At the HSE06 on r²SCAN geometries level, an O atom (bonded to 2 In and 1 Ga; 2.75 Å from the defect) at interstitial H (charge -1; as a hydroxyl; nearest metals Ga at 2.4 Å, In at 2.6 Å, In at 2.7 Å, In at 3.2 Å and In at 3.2 Å) in a-In–Ga–Zn–O with cation ratio In:Ga:Zn = 2:2:1 (remark: such values missed their lab check; a learned potential made the glass; metals trap two of the electrons, and in HSE06 such forms are almost never as stable as charge +1; includes a lasting rearrangement of the glass) shows a nuclear quadrupole coupling constant C_Q of ¹⁷O of 4.47 MHz.
At the r²SCAN+rVV10 level, a shorted capacitor of polar (Pca21) Hf0.5Zr0.5O2 (001) between O-ended IrO2(100) electrodes (8 cation planes thick, ordered alloy, rutile IrO2 strained to fit the film, abrupt single-domain model, polarization counted from cubic fluorite, polarized from bottom to top, with one O moved from the film's outermost layer into the electrode at the bottom interface, one per 79 Å², neutral cell) (remark: not checked against measurements; the defect is spread over several sites; the film became distorted at an interface) shows an electrons transferred from defect to bottom-electrode atoms (Bader) of 0.31, a ΔNe (Bader, defect to top electrode's own atoms) of 0.10, a Bader charge of the moved O of -0.43 e and a depth of the moved O past the electrode's first metal plane of 2.96 Å.
At the r²SCAN+rVV10 level, an isolated slab with 8 metal-atom layers built from bulk ferroelectric Pca21 HfO₂ in the (101) orientation (polarization along the c axis, (1×2) surface cell, 1 O²⁻ added to the positive side and 1 removed from the negative side per 73 Å²) (remark: the same calculation in HSE06 missed its lab check; the k-mesh can miss a band edge) shows an ionization energy from the bulk VBM at the positive polar surface of 7.18 eV and an ionisation energy I from bulk Ev at the surface with negative bound charge of 6.55 eV.
According to harmonic transition-state theory on r²SCAN+rVV10//rev-vdW-DF2, the splitting of cyclo[CH(O)CH₂CH₂CHCHCH₂CH₂CH] into cycloocta-1,5-diene and atomic oxygen on rhodium (111) (all species adsorbed) (cod: 1,5-cyclooctadiene) (remark: the same calculation in rev-vdW-DF2 missed its lab check on barriers; the slab's lower magnetic state isn't used) has a log10 of the forward rate constant in s⁻¹ at 200 °C of 4.6, a log10 of the forward rate constant in s⁻¹ at 300 °C of 6.1, a log10 of the forward rate constant in s⁻¹ at 400 °C of 7.1 and a log10(k_rev/s⁻¹) at 300 °C, per site at unit coverages of -0.7.
At the r²SCAN level, the F–vacancy complex (F_O–V_Mg) in magnesium monoxide (in the q = -1 charge state) shows a q_Bader(Mg) averaged over 2 atoms 4.4 Å from the defect center of 1.66 e and a QTAIM charge of a single Mg atom 5.3 Å away from the defect centre of 1.66 e.
At the rev-vdW-DF2 level, decomposition of adsorbed CCCHO to adsorbed HCO and adsorbed C2 on the Mo(111) surface shows a stretched C–C distance of the dissociating bond in the transition state of 2.02 Å, a ν_imag of the transition state (magnitude, slab frozen) of 215 1/cm, a q_Bader(ads) at the TS of -2.39 e and a zero-point energy contribution to the forward activation barrier of -0.05 eV.
According to r²SCAN+rVV10 with HSE06 band edges, a vanadium-for-Cd substitution in cadmium(II) telluride (remark: this method missed its lab check) has a maximum stable charge state of 1 e and a lowest thermodynamically stable charge state of 0.00 e.
At the HSE06-D3//r²SCAN+rVV10 level, AsH₃ adsorbed on hydroxylated m-ZrO₂(-111), 4.5 bridging OH nm⁻² (intact molecule, surface coverage 0.75 nm^-2) (remark: not checked against measurements) shows an E_ads (negative for stable adsorption) of -0.68 eV.
According to HISS, Ge dangling bond back-bonded to two Ge and one O near the Al₂O₃/Ge(001) interface (bottom interface Ge(001)/Al₂O₃, no. 2, 0.2 Å on the Ge side) (remark: one site in one model; the same calculation in HSE06 failed its lab check on Si and SiC) has an effective correlation energy U_eff at charge state 0 of -0.06 eV.
At the a collision-limit estimate on CCSD(T)//PBE0-D3(BJ) level, the gas-phase reaction CH2Br2 → CHBr2 + H (remark: not checked against measurements) shows a log10(k∞,max/s⁻¹) at 200 °C of -27.7, a log10(k∞,max/s⁻¹) at 300 °C of -19.8 and a log10(k∞,max/s⁻¹) at 400 °C of -14.3.
According to CCSD(T)//ωB97X-D3(BJ), gaseous BeBr (name: beryllium monobromide) (remark: not checked against measurements) has a vertical ionization energy of 8.62 eV, an AIE of 8.52 eV, a vertical electron affinity EA_v of 1.21 eV, an electron affinity (adiabatic) of 1.33 eV and an anion VDE of 1.55 eV.
According to LAK on r²SCAN geometries, a Ga atom (bonded to 4 O; 3.86 Å from the defect) at interstitial H (charge -1; as a hydroxyl; nearest metals Ga at 2.4 Å, Zn at 2.5 Å, Zn at 2.5 Å, In at 2.6 Å and In at 3.1 Å) in amorphous InGaZnO4 of low density (5.24 g/cm³) (remark: such values missed their lab check; a learned potential made the glass; metals trap two of the electrons, and in HSE06 such forms are almost never as stable as charge +1; includes a lasting rearrangement of the glass) has a ⁷¹Ga quadrupolar coupling constant C_Q of 15.1 MHz.
According to HISS, the N–H complex (N_C–Hᵢ) in 4H-carborundum [P6₃mc, No. 186] (at a cubic (k) C lattice site, total spin moment 1 μB in the +1 charge state and 0 μB in the 0 charge state) (remark: one charge is never the lowest (negative U); such values missed their lab check) has a vertical emission energy for radiative capture of an electron by the defect in charge state +1 of 1.95 eV and a vertical optical ionization energy, hole to the valence band, initial charge state +1 of 1.73 eV.
According to a collision-limit estimate on CCSD(T)//PBE0-D3(BJ), the gas-phase reaction In(dmamp) → In + dmamp (dmamp: 1-dimethylamino-2-methyl-2-propoxo) (remark: not checked against measurements; spin-orbit coupling is treated only roughly; the program warned about an electronic state) has a log10(k∞,max/s⁻¹) at 200 °C of -25.3, a log10(k∞,max/s⁻¹) at 300 °C of -17.9 and a log10(k∞,max/s⁻¹) at 400 °C of -12.7.
According to r²SCAN-D4//PBE0-D3(BJ), the gas-phase reaction Ru(acac)3 → Ru(acac)2 + acac (acac: acetylacetonate) (remark: not checked against measurements) has a heat of reaction, ΔH, at 298 K of 325.0 kJ mol⁻¹.
At the transition-state theory on r²SCAN+rVV10 level, tetrakis(tert-butoxo)hafnium adsorbed on clean (001) surface of C54-TiSi₂ (1.57 nm² supercell) (remark: not checked against measurements; the slab has a lower form) shows an Arrhenius desorption activation energy of the intact molecule at 250 °C of 3.49 eV, a log₁₀ of the Arrhenius prefactor for desorption of the intact molecule, in s⁻¹, at 250 °C of 24.5, a log10(k_des/s⁻¹) for molecular desorption at 150 °C of -17.1, a log10(k_des/s⁻¹) for molecular desorption at 250 °C of -9.1, a log10(k_des/s⁻¹) for molecular desorption at 350 °C of -3.7 and a log10(k_des/s⁻¹) for molecular desorption at 450 °C of 0.2.